Computed values

| crystal | symmetry | functional | mean atomic volume [Å3/atom] |
|---|---|---|---|
| monoclinic Ga₄Al₂PAs₅ | Cm, monoclinic | PET-OMat-S (machine-learned potential) | 23.2 |